Li₂AgTlCl₆ (lithium silver thallium chloride) (space group No. 146) | hybrid DFT (HSE06) | a 6.593 angstrom | c lattice constant 18.04 angstrom
W₂TiMoTe₈ (tungsten titanium molybdenum telluride) (space group No. 25) | r2SCAN+rVV10 | near-Fermi-level density of states (DOS, window half-width ≈ 0.4 eV) 0.414 states/eV per atom
Li-Yb-Pb compound LiYbPb (space group No. 187), (112̄0) face, 9.7 Å thick film | DFT-PBEsol | calculated electronic band gap 0.00 eV
Hf₄Ti₂CN₅ (space group No. 1), neutral Hf vacancy defect (VHf) (site 2 of 4), supercell of 24 atoms | hybrid DFT (HSE06) | near-Fermi-level density of states (DOS, window half-width ≈ 0.4 eV) 0.220 states/eV per atom
NbRuIr2 (space group P4/mmm), neutral Ir vacancy, 32-atom cell | hybrid DFT (HSE06) | near-Fermi-level density of states (DOS, window half-width ≈ 0.4 eV) 0.536 states/eV per atom
V-Mo-Cr compound V₄MoCr₃ (space group No. 47), Mn atom occupying a Cr lattice site (Mn_Cr) (14-fold site), on 1 of 12 sublattice sites | PET-OMat-S (machine-learned potential) | substitution energy E_sub -0.48 eV
Rb₂KTcO₄ (rubidium potassium technetium oxide) (space group No. 82), (100) face, 9.5 Å thick film | SevenNet-l3i5 (machine-learned potential) | E_surf 0.23 J/m2
TaNi2Ga (space group Fm-3m) | DFT (r2SCAN) | a 5.922 angstrom | crystallographic density Dx 11.77 g/cc | ⟨dNN⟩ 2.564 angstrom | shortest nearest-neighbor distance 2.564 angstrom; vs experiment: a = 5.933 Å (Cu2MnAl type)